First-principles data

tetragonal Ba$_3$Hf$_2$O$_7$ (#139); r2SCAN; volume 15.8 Å³ per atom
orthorhombic MoGa$_4$ (#65); r2SCAN; volume 17.8 Å³ per atom